Simulation summary

With rev-vdW-DF2, we obtain for the reaction HCHO* → HCO* + H* on Si-terminated CoSi2(111) (remark: not checked against measurements) a reaction energy with each species adsorbed separately of -0.05 eV.

With RPBE//rev-vdW-DF2, we obtain for the reaction CH3CH2CH* → CH3CH2C* + H* on Al-terminated RuAl(100) (remark: not checked against measurements) a reaction energy with each species adsorbed separately of 0.83 eV.

Calculations on the reaction Si-CH3 + HF → Si-F + CH4 of one molecule with one Si-CH3 bond in hydrogenated amorphous silicon carbide (SiC:H) with 42% H (modelled as Si40C44H60) (at one 1.86 Å bond picked as typical, with the attacked Si bonded to 4 C, and the leaving C to 3 H and 1 Si at angles of 107°, 113° and 114° to the bond) with rev-vdW-DF2 on r²SCAN+rVV10 geometries (remark: the same calculation in r2SCAN+rVV10 missed its lab check on reaction energies; the glass is a bond-switching model) yield a ΔE_rxn (vs. free molecule + empty glass, by-product removed to the gas phase, negative = favourable) of -1.51 eV.

Calculations on the reaction Si2H6 → SiH3* + SiH3* on bare Si(100), with buckled dimers (p(2×2)) (1.18 nm² cell) with HSE06-D3(BJ)//r²SCAN+rVV10 (remark: not checked against measurements) yield an energy of the adsorbed products relative to the separated reactants of -2.75 eV.

Calculations on the reaction N2H4* → 2 NH2* on Rh(111) precovered with 4.0 Cl per nm² (1.01 nm² cell) with RPBE//rev-vdW-DF2 (remark: not checked against measurements) yield a reaction energy with each species adsorbed separately of -0.91 eV.

Calculations on the reaction Mo(CO)6 → Mo(CO)5* + CO at a full inhibitor layer of 2,2,6,6-tetramethyl-3,5-heptanedione (enol) (bound by Hthd + OH* → C11H19O2* + H2O; 1.4 per nm²) on a-SiO2 (4.1 OH/nm²) (1.45 nm² cell) with optB88-vdW//r²SCAN+rVV10 (remark: not checked against measurements; one patch of a glass that a learned potential made; the reference layer relaxed to a lower form; the slab has a lower form) yield an energy of the adsorbed products relative to the separated reactants of 0.50 eV.

Calculations on *CH3CH(CH2)NC(CH3)O → *CH3CH(CH)NC(CH3)O + *H over Co(0001) with r²SCAN+rVV10//rev-vdW-DF2 (remark: not checked against measurements) yield a reaction energy with each species adsorbed separately of 0.00 eV.

With RPBE//rev-vdW-DF2, we obtain for *MoOCl4 + *H → *MoOCl3 + *HCl on Mo(321) (remark: this method puts whole depositions too far uphill) a reaction energy with each species adsorbed separately of 1.04 eV.

With optB88-vdW//r²SCAN+rVV10, we obtain for the reaction [C4H9S]* + MoCl5 → Cl* + [C4H9S]MoCl4 at a full inhibitor layer of butanethiol (bound by BuSH → C4H9S* + ½ H2; 5.6 per nm²), less one molecule per cell, on clean TiN(100) surface (1.78 nm² cell) (remark: not checked against measurements; other bonds change too; the reference layer relaxed to a lower form) a reaction energy between isolated reactants and isolated products of -0.33 eV.

With r²SCAN+rVV10//rev-vdW-DF2, we obtain for dissociation of adsorbed cyclo[C(CCH)CCHCHCH] into cyclo[C(CC)CCHCHCH]* and H* on Al/Co-terminated CoAl(110) (remark: not checked against measurements; the slab's lower magnetic state isn't used) a reaction energy with each species adsorbed separately of 0.13 eV.

With optB88-vdW//rev-vdW-DF2, we obtain for the surface reaction CHCHCCO_ads → CHCHC_ads + CO_ads over Ru(10-15) (remark: not checked against measurements) a reaction energy with each species adsorbed separately of -1.05 eV.

With RPBE//rev-vdW-DF2, we obtain for the surface reaction W(CH3)3(CH)_ads → W(CH3)3_ads + CH_ads over W(110) (remark: this method puts whole depositions too far uphill) a reaction energy with each species adsorbed separately of -0.36 eV.

With optB88-vdW//rev-vdW-DF2, we obtain for the reaction CH3CHCHC* → CH2CHCHC* + H* on Si-terminated ZrSi2(021) (axes c < a < b) (remark: not checked against measurements) a reaction energy with each species adsorbed separately of -0.11 eV.

Calculations on the reaction O-H* + HfCp(NMe2)3 → O-Hf(NMe2)3* + CpH (HfCp(NMe2)3 = (cyclopentadienyl)tris(dimethylamido)hafnium) on β-phase Si3N4(0001) covered by 6.0 OH and 6.0 NH per nm² (1.50 nm² cell) with optB88-vdW//r²SCAN+rVV10 (remark: not checked against measurements; the gaseous product is hardly bound there; the slab has a lower form) yield an energy of the adsorbed products relative to the separated reactants of -0.45 eV.

With optB88-vdW//rev-vdW-DF2, we obtain for the reaction Ti(CH3CH(CH3)O)(CH3C(CH3)O)* → Ti(CH3CH(CH3)O)* + CH3C(CH3)O* on Al-terminated Al3Ti(110) (remark: this method puts whole depositions too far uphill; the program warned about an electronic state) a reaction energy with each species adsorbed separately of 1.07 eV.

With rev-vdW-DF2//r²SCAN+rVV10, we obtain for the reaction Zn (adatom) + Ga (top layer) → Zn (top layer) + Ga (adatom) (an adatom's exchange into the top layer) on clean GaSb (110) (1.58 nm² cell) (remark: not checked against measurements) a net energy change on reaction, ΔE of 0.11 eV.